Simulation summary

When CoIrPtTi [F-43m] is calculated with hybrid DFT (HSE06) (remark: doubtful), the N(E) within ~0.2 eV of E<sub>F</sub> is 0.536 states/eV per atom, the electron spin polarization in an energy window around E<sub>F</sub> is -47.72 % and the largest local magnetic moment (spin contribution) is 1.979 μ_B.
When ordered Hg<sub>0.5</sub>Mg<sub>0.5</sub>Se<sub>0.5</sub>Te<sub>0.5</sub> [Pmn2<sub>1</sub>] is calculated with DFT (r2SCAN), the effective mass of electrons is 0.11 mₑ.
When C14 Laves phase Cr<sub>2</sub>Ti (-3% biaxial strain in the (0001) plane) is calculated with DFT (r2SCAN), the theoretical band gap is 0.0 eV.
When MnO<sub>8</sub>Sc<sub>2</sub>Te [Cmmm] (spins alternating (001) planes) is calculated with TPSSh, the net spin moment is 0.0 Bohr magnetons per atom.